LAK gives VTiC2 in R-3m a cell volume per atom of 9.7 Å³/atom. LDA predicts that Sr2TiSnO6 in I4/m (at 8 GPa) has a cell volume per atom of 11.8 Å³/atom.